Simulation summary

carbon ditelluride (P6₃/mmc, #194) by MS-PBEl (remark: doubtful: it includes the strain energy of another functional's geometry) => energy relative to the Ibam structure 251.0 meV/atom